DFT results

1. InGaZnO4 (P2/m), interstitial Ga, Ga and Zn ordered in rows, charge +1, on the In site with 6 O at 2.15 to 2.21 Å, atom: Ga with 4 O at 1.91 to 1.99 Å and 1 In at 2.39 Å, part of the defect: r2SCAN ΔSCF (remark: such values missed their lab check, which had only other elements; metastable, as the same atoms form a lower defect) E_B(Ga 2p) − E_B(Ga 2p, perfect crystal) -0.12 eV, initial-state contribution to the Ga 2p core-level shift relative to the perfect crystal 0.62 eV, final-state contribution to the Ga 2p core-level shift relative to the perfect crystal -0.74 eV
2. dissociation of adsorbed CH3CH(CH3)OH into adsorbed CH3C(CH3)OH and H on CO-precovered Rh(111) (9.9 CO per nm²), slab cell with a surface area of 1.01 nm²: rev-vdW-DF2 (remark: this method missed its lab check on clean surfaces' barriers; the barrier may be too low, as DFT didn't follow the whole path; any barrier to entering the layer is left out) transition-state energy referenced to the vapour-phase reactant -0.08 eV
3. BH2OC(CF3)(CHC(CF3)(O))* → BHOC(CF3)(CHC(CF3)(O))* + H* on Ir(111): RPBE//rev-vdW-DF2 (remark: not checked against measurements; a bond is so stretched that an adsorbate may be little more than its pieces) energy change of the surface reaction, each species adsorbed on its own -0.57 eV
4. amorphous 2:1:3 indium-gallium-zinc oxide, O atom (neighbours Ga at 1.81 Å (which has 3 O), In at 2.12 Å (6 O), Ga at 2.12 Å (5 O); 5.46 Å from the defect) at an O vacancy holding one H (charge 0; as H on metal; the missing O was bonded to 1 In and 3 Zn; nearest metals Zn at 1.9 Å, Zn at 2.2 Å, In at 2.2 Å, Zn at 2.4 Å and Zn at 3.2 Å): r2SCAN (remark: not checked against measurements; a learned potential made the glass; it may ionize in a larger cell; this form is never the stable one in HSE06) one-third of the trace of the ¹⁷O hyperfine tensor -41.7 MHz, smallest-magnitude ¹⁷O A-tensor principal component -29.1 MHz, intermediate-magnitude ¹⁷O A-tensor principal component -29.7 MHz, largest-magnitude principal component of the oxygen-17 hyperfine interaction -66.2 MHz
5. dmap adsorbed on Ni/Si-terminated NiSi(010) (axes b < a < c), dmap: 1-dimethylamino-2-propoxide: RPBE//rev-vdW-DF2 (remark: the same calculation in rev-vdW-DF2 missed its lab check) reaction energy of formation from gaseous CH4, H2O, NH3 and H2 5.02 eV
6. Ti-site co-doped Ruddlesden-Popper Sr3Ti2O7 (1 Al + 1 Nb per 2-formula-unit cell), lowest arrangement found, stress-free, space group Amm2, the ideal Ruddlesden-Popper cell's axes a ≤ b, single domain at 0 K and fixed strain: PBEsol (remark: the same calculation in r2SCAN+rVV10 missed its lab check) ε_r along b between E = −1 and +1 MV/cm 64.3, change in polarization along b on applying 1 MV/cm 5.60 μC/cm², b-axis energy storage density (ESD) at 1 MV/cm 2.69 J/cm³
7. diamond cubic Si (Fd-3m), interstitial N next to interstitial O, charge 0, spin 1/2, about Cs symmetry, nucleus: Si with 4 Si at 2.36 to 2.43 Å, 5.63 Å from the atom with the most spin: HSE06 (remark: this charge is never the stable one; the isotropic part lacks core polarization) Fermi-contact hyperfine coupling a for silicon-29 -85.6 MHz, ²⁹Si anisotropic HFCC A_aniso (A∥ = A_iso + 2A_aniso) -5.70 MHz
8. CuAu-type In0.5Ga0.5As, indium–arsenic divacancy (Vac_In–Vac_As), chemically ordered alloy, most stable configuration at every charge state: HSE06 (remark: not checked against measurements) ΔE^f (q = +1, E_F = E_v, hydrostatic, ΔV/V_0 = -1.5%) -38 meV, ΔE^f (q = +1, E_F = E_v, hydrostatic, ΔV/V_0 = +1.5%) 15 meV, change in defect formation energy at -2% biaxial strain in the (001) plane for charge state +1, with the Fermi level at the VBM -175 meV, change in defect formation energy at -1% strain under uniaxial stress along [100] of the tetragonal cell for charge state +1, most favorable orientation, Fermi level at the VBM -1 meV, change in defect formation energy at +1% strain under uniaxial stress along [100] of the tetragonal cell for charge state +1, most favorable orientation, Fermi level at the VBM 48 meV
9. Si0.5Ge0.5(100)-(2×1), with one H on each dimer atom, Ru atom (in C12H15Ru; bonded to H and 7 C, and to Si of the surface) of reacted (benzene)(1,3-cyclohexadiene)ruthenium (turned into C12H15Ru (with H from the slab, on Si)), coverage 0.82 per nm²: r2SCAN ΔSCF on r2SCAN+rVV10 geometries (remark: its lab check passed, but had no case like this; one random arrangement of the alloy; its calibration, in a metal, may not carry over; other products may be lower; less sure for a transition metal in a compound) Ru 3d5/2 XPS binding energy referred to the vacuum level of the surface before adsorption and calibrated to a single measured peak 284.71 eV
10. gaseous NbMeCl4: PBE0-D3(BJ) permanent electric dipole moment 1.21 D, energy of the highest-lying occupied molecular orbital -8.77 eV, theoretical H-L gap 4.98 eV, ZPVE 107.4 kJ mol⁻¹, standard molar entropy at 298 K 415 J/(mol K), harmonic wavenumber of the most intense infrared absorption 399 cm^-1
11. dangling bond on an N atom bonded to two Si and one Ga, near Si3N4/polar-GaN interfaces, 1.1 Å into the amorphous Si3N4 from interface 1, the Ga face, (0001), of GaN against Si3N4, total charge +1, reaction: N-H + H on an anion → bare N + H2: r2SCAN (remark: one path at one site in one model; only H's modes are counted; not checked against measurements) ZPE correction to the forward barrier (H) -0.183 eV, zero-point energy correction to the forward activation energy, with deuterium -0.130 eV, ΔZPE of the reverse barrier with hydrogen -0.039 eV, zero-point energy correction to the reverse barrier for deuterium -0.028 eV, ZPE(final state) − ZPE(initial state), H isotope -0.144 eV, ZPE correction to the reaction energy (D) -0.102 eV
12. MeSH adsorbed on bare RuO2(110), molecular adsorbate, areal density 0.85 nm⁻²: vdW-DF2 (remark: the same calculation in r2SCAN+rVV10 missed its lab check; at best metastable, as a reacted form is lower in r2SCAN+rVV10) E_ads (negative for stable adsorption) -1.44 eV
13. AlMe2(OiPr) adsorbed on amorphous Si3N4 with 4.3 NH2 and 4.3 NH per nm², molecular adsorbate, areal density 0.86 nm⁻²: ωB97M-V//r2SCAN+rVV10 (remark: not checked against measurements; one small patch, and a learned potential made the glass; counts from the monomer, though the vapour can be largely dimers; the surface is metastable, as it has a lower form) E_ads (negative for stable adsorption) -2.00 eV
14. reaction CHFClBr(g) + e⁻ → CHClBr⁻(g) + F(g): PBE0-D3(BJ)//ωB97X-D3(BJ) (remark: not checked against measurements) 0 K thermochemical threshold energy 3.12 eV
15. fluorinated monoclinic ZrO2(001), with 7.5 bridging F per nm², recoil ejection of O from the surface, one trajectory with 10.43 eV imparted along the outward normal to O lying 0.22 Å below the uppermost atom and held to the surface by 2 O-Zr bonds, 1.07 nm² surface cell at 0 K: r2SCAN molecular dynamics upward displacement of the O atom at 4.94 fs 0.54 Å, upward displacement of the O atom at 10.75 fs 1.07 Å, upward displacement of the O atom at 16.94 fs 1.50 Å, upward displacement of the O atom at 25.94 fs 2.03 Å, upward displacement of the O atom at 36.87 fs 2.55 Å, upward displacement of the O atom at 49.99 fs 3.06 Å
16. reaction Co(tmeda)Cl* → CoCl* + tmeda* on Si-terminated CoSi2(111), tmeda: tetramethylethylenediamine: rev-vdW-DF2 (remark: this method missed its lab check; only an estimate, as no saddle converged) barrier height from the adsorbed reactant to the transition state 0.24 eV